At the LAK level, LaBiAl2O6 (space group P42/mcm) (remark: doubtful: it includes the strain energy of another functional's geometry) shows a total energy with respect to the I-42m-ordered phase of 2.488 meV atom⁻¹.